Simulation summary

LaYNiMnO<sub>6</sub> (Pc)
functional: r²SCAN
net spin moment: 0.0 Bohr magnetons per atom

(C<sub>4</sub>N<sub>2</sub>Cl<sub>4</sub>)(Cl<sub>2</sub>)<sub>2</sub> (P-1)
functional: r2SCAN+D4
formation energy per atom: -0.1 eV atom⁻¹

CsTl<sub>2</sub>CuF<sub>5</sub> (P4/mbm)
functional: r²SCAN
remark: the magnetic order is undecided
maximum on-site magnetic moment: 0.76 Bohr magnetons
volume magnetization μ<sub>0M</sub>: 0.07 T
energy by which FM order is favored over the best competing order: 0.0 meV per magnetic atom

HfSnCl<sub>6</sub> (P312)
functional: r2SCAN+rVV10
net spin moment: 0.0 Bohr magnetons per atom